Computed values

Compound; Symmetry; Case; Method; Remark; Activation energy of diffusion at a fixed vacancy concentration [eV]
NbN; P-6m2; In migration by the vacancy mechanism, on N's site, paired with a vacancy of N; PBEsol on r2SCAN geometries; the same calculation in r2SCAN missed its lab check; 2.41